Calculated properties

We ran r2SCAN+rVV10 on C18H11BrN3O4Re in P-1, No. 2 and found that its energy above the convex hull is 231 meV per atom, its cohesive energy (E_coh) is 5.48 eV per atom, its crystal density is 2.33 g/cm^3 and its ΔHf (incl. SOC) is -0.216 eV per atom.
When Ag2Ba4N in I4/mmm, No. 139 is calculated with DFT-r2SCAN, the EFG Vzz (Ag) is 3.34 ×10²¹ V/m², the EFG asymmetry (Ag) is 0.00, the EFG Vzz (N) is 0.88 ×10²¹ V/m², the EFG asymmetry (N) is 0.00, the N quadrupolar coupling constant CQ (absolute value) is 0.437 MHz and the maximum nitrogen nuclear quadrupole resonance (NQR) frequency is 0.328 MHz.
We ran DFT-r2SCAN on Be5Pd6Li in Immm, No. 71 and found that its formation energy is -0.58 eV per atom.
We ran r2SCAN+U shifted to the HSE06 gap on IrCoLaO6 in P312, No. 149 and found that its theoretical onset–gap separation (E_onset − E_gap) is 0.07 eV, its threshold energy for direct absorption of 10 per micrometer is 2.12 eV, its direct contribution to the absorption coefficient at 589 nm is 8.6 per μm and its photovoltaic efficiency limit of a 0.5 μm film from direct optical transitions is 26.1 %.
We ran DFT-r2SCAN on Ga3In2Pd in P63/mmc, No. 194 and found that its ε″ (interband, 0.5 eV) is 143, its ε″ (interband, 0.75 eV) is 92, its ε″ (interband, 1 eV) is 95, its ε″ (interband, 1.25 eV) is 76, its ε″ (interband, 1.5 eV) is 53 and its ε″ (interband, 2 eV) is 26.
We ran DFT-r2SCAN on Chevrel-phase Mo6YbS8 and found that its mean imaginary dielectric constant ε₂ due to interband transitions at wavelengths of 800 to 2500 nm is 4.1.
When Zr3CrAl3Ge2 in P-62m is calculated with DFT-r2SCAN, the 4d-projected local density of states at the Fermi level per eV per zirconium atom is 1.29, the 3d-projected local density of states at the Fermi level per eV per chromium atom is 0.59, the 3p-projected local density of states at the Fermi level per eV per aluminum atom is 0.13, the 4s-projected local density of states at the Fermi level per eV per germanium atom is 0.007 and the 4p-projected local density of states at the Fermi level per eV per germanium atom is 0.10.
When Sr6IrPt in Amm2 is calculated with r2SCAN+rVV10, the 4d-projected local density of states at the Fermi level per eV per strontium atom is 0.53, the 5d-projected local density of states at the Fermi level per eV per iridium atom is 0.33 and the 5d-projected local density of states at the Fermi level per eV per platinum atom is 0.10.
We ran r2SCAN+rVV10 on PH2F3 in Cmc21, No. 36 and found that its formation energy is -1.72 eV per atom.
When Ta3PrO9 in P21/m, No. 11 is calculated with r2SCAN shifted to the HSE06 gap, the long-wavelength refractive index is 2.12, the electronic part of the relative permittivity (εel) is 4.49, the optical constant n at 589 nm is 2.17, the double refraction at long wavelengths is 0.103, the birefringence at a wavelength of 589 nm is 0.118 and the Abbe number is 30.
We ran DFT-r2SCAN on InCo4 in I4/m, No. 87 and found that its In quadrupolar coupling constant CQ (absolute value) is 2.47 MHz and its maximum indium nuclear quadrupole resonance (NQR) frequency is 0.412 MHz.
When C6H9N15O4 in P-1, No. 2 is calculated with r2SCAN+rVV10 shifted to the HSE06 gap, the theoretical onset–gap separation (E_onset − E_gap) is 0.96 eV, the threshold energy for direct absorption of 10 per micrometer is 3.35 eV, the direct contribution to the absorption coefficient at 589 nm is 0.00 per μm and the photovoltaic efficiency limit of a 0.5 μm film from direct optical transitions is 4.8 %.